First-principles data

RuRhCo in I4mm / PET-OMat-S (machine-learned potential) / G_VRH 144.2 GPa / VRH Young's modulus 353.8 GPa / c11 427.4 GPa / c12 54.31 GPa / c13 158.3 GPa / c33 349.7 GPa
Na₂NiCrF₇ in Imma, neutral Ni on the Cr site, 44-atom cell, from the pure elements / optPBE-vdW (remark: not the ground state; doubtful: it includes the strain energy of another functional's geometry) / formation enthalpy 3.9 eV
Ti₃AgS₆(11-20) in R-3, 5.8 Å film / DFT-r2SCAN / density of electronic states g(E) within roughly 0.2 eV on either side of the Fermi level 0.843 states/eV per atom
CsK₂Au₃Sb₂ in R-3m, neutral Cs on the K site, 32-atom cell, from the pure elements / DFT-PBEsol / formation enthalpy 0.1 eV
ordered InTe₀.₃₇₅Se₀.₂₅S₀.₃₇₅ in Cm, neutral vacant Te site (site 1 of 3), 48-atom cell, from the pure elements / DFT-HSE06 (remark: doubtful: it includes the strain energy of another functional's geometry) / formation enthalpy 0.2 eV
Sn5Ge8Si in Cm, In substituting for Sn (site 2 of 5), 1 in 15 / DFT-r2SCAN / ΔE_sub 0.2 eV
CrRu₃(0001) in P6₃/mmc, 8.4 Å film / DFT-PBEsol / work function φ 4.9 eV
SnGe2Si9 in Cm, Bi substituting for Sn, 1 in 4 / DFT-PBEsol (remark: doubtful: it relaxed to a cell whose proportions differ from the given one's by over 8%) / calculated largest energy gap near the Fermi level 0.226 eV / calculated electronic gap between occupied and empty levels 0.000 eV
HfNbZr2Ti4As4 in Amm2 / DFT-r2SCAN / D_calc 7.599 g/cm^3 / mean nearest-neighbour distance 2.692 Å / cell length a 5.309 Å / b 5.309 Å / c-axis lattice parameter 14.65 Å / mean nearest-neighbour (NN) distance of hafnium for a coordination number of 5 2.756 Å
ordered Ta₀.₅Nb₀.₅FeB in Amm2, neutral vacant Nb site, 30-atom cell, from the pure elements / DFT-r2SCAN / formation enthalpy 4.5 eV
CaLaCuTe₃ in Cmcm, neutral Cu on the Te site (6-fold site), 36-atom cell, from the pure elements / DFT-PBEsol / formation enthalpy 3.6 eV
FeAl₆ in Cmcm, Zn-on-Al substitution (site 2 of 3), 1 in 24 / r2SCAN+rVV10+SOC (remark: doubtful: it includes the strain energy of another functional's geometry) / ΔE_sub 0.0 eV
Cd₄SnSe₅ in I4/mmm / DFT-PBEsol / bulk elastic modulus 67 GPa
TiPtCuAl(110) in F-43m, 8.6 Å film / EAM (force field) / γ_surf 1.5 J m⁻²
famatinite-type Cu₃SbSe₄, Zr-on-Sb substitution, 1 in 4 / DFT-r2SCAN / ΔE_sub -3.2 eV
Co₄Ni₄Cu₅Ru in Pm / DFT-PBEsol / mean atomic volume 11 Å3/atom
CuAl₃(11-20) in R-3m, 4.2 Å film / DFT-PBEsol / γ_surf 1.3 J m⁻²
Cd₃SnTe₄ in Pm-3m / DFT-r2SCAN / bulk elastic modulus 52 GPa
YScZnIn in F-43m / r2SCAN+SOC / density of electronic states g(E) within roughly 0.4 eV on either side of the Fermi level 0.641 states/eV per atom
GaIn₂N₃ in Cc / DFT-PBEsol / mean atomic volume 14 Å3/atom
Bi3AsS6 in Cmc21, Sb substituting for S (next to 1 As and 3 Bi), 1 in 24 / DFT-r2SCAN / M_tot per cell 1 μB / highest spin magnetic moment among all atomic sites 0.322 μB
Ba₂ThCu₂Se₅(010) in C2/m, 4.2 Å film / HSEsol / IP 5.2 eV
Y₁₉ZrIn₁₂ in C2 / DFT-HSE06 / density of electronic states g(E) within roughly 0.4 eV on either side of the Fermi level 0.615 states/eV per atom
Cu₂MoBr₆ in R-3 / PBEsol+SOC / density of electronic states g(E) within roughly 0.2 eV on either side of the Fermi level 0.495 states/eV per atom / highest spin magnetic moment among all atomic sites 1.794 μB / maximum absolute local orbital moment 0.061 μB
ordered Hf₀.₃₇₅Zr₀.₃₇₅Ti₀.₂₅N in Cm / r2SCAN+SOC / density of electronic states g(E) within roughly 0.4 eV on either side of the Fermi level 0.360 states/eV per atom
Fr₂TlRhF₆(110) in Fm-3m, 13.1 Å film / DFT-HSE06 / IP 6.0 eV
Ca₂Pt₃Sn in R-3m, Pd-on-Pt substitution, 1 in 12 / DFT-r2SCAN / density of electronic states g(E) within roughly 0.4 eV on either side of the Fermi level 0.418 states/eV per atom
MgSnSb₂ in I-42d / MACE-MPA-0 (machine-learned potential) / mean atomic volume 35 Å3/atom
MoRuNi in P21/m, (010) surface, 6.3 Å film / DFT-r2SCAN / mean nearest-neighbour distance 2.526 Å / vertical distance between the film's topmost and bottommost nuclei 4.114 Å / shortest interatomic distance d_min 2.506 Å
WS₃ in P6/mmm / DFT-PBEsol / mean atomic volume 27 Å3/atom
Y₃Au₂Ga in P4/mmm / HISS / density of electronic states g(E) within roughly 0.2 eV on either side of the Fermi level 0.430 states/eV per atom
CaPd₁₂Sn₃ in P4/mmm, Au-on-Pd substitution (site 2 of 5), 4.17% Au / rMS-RPBEl / density of electronic states g(E) within roughly 0.4 eV on either side of the Fermi level 0.485 states/eV per atom